According to r²SCAN, LaNi2GeP [I4mm] has a volume per atom of 16 Å^3/atom.